hcp Cd (space group P63/mmc) (-4.5% biaxial strain in the (10-10) plane) was studied in CHGNet 0.3.0 (machine-learned potential), where its lowest q = 0 optical phonon frequency ν_opt (minus sign if imaginary) equals 24.90 1/cm.